Calculated properties

| crystal | symmetry | system | theory | remark | work function Φ [eV] |
|---|---|---|---|---|---|
| hexagonal ScHfSi | P6_3/mmc | (10-10) slab, 4.0 Å thick film | DFT (PBEsol) | - | 3.1 |
| WMoTe4 | Pmn21 | sheet, 3 layers | revPBE | doubtful | 4.4 |